Calculations on the reaction O-H* + Si(OH)(OtBu)3 → O-Si(OH)(OtBu)2* + tBuOH (Si(OH)(OtBu)3 = tris(tert-butoxy)(hydroxy)silane) on amorphous SiO₂ with a methylated surface, used as a model of SiOCH, having 2.8 Si-CH₃ and 1.4 OH per square nanometer (lateral cell area: 1.45 nm²) with HSE06-D3(BJ)//r²SCAN+rVV10 (remark: r2SCAN+rVV10 missed its lab check on barriers; one patch of a glass that a learned potential made; the slab may have a lower form) yield a transition-state energy relative to the adsorbed state of 1.25 eV and an energy of the transition state with respect to the separated reactants of 0.07 eV.

Calculations on the reaction MoCl4* + H2 → MoHCl3* + HCl on hydroxylated monoclinic ZrO2(-111), with 4.5 bridging OH per nm², carrying the product of MoCl5 → MoCl4* + Cl* (lateral cell area: 1.33 nm²) with HSE06-D3(BJ)//r²SCAN+rVV10 (remark: not checked against measurements; an unconfirmed saddle; the precursor's own reaction is doubtful; the reference surface relaxed to a lower form) yield a transition-state energy relative to the adsorbed state of 1.59 eV and an energy of the transition state with respect to the separated reactants of 1.43 eV.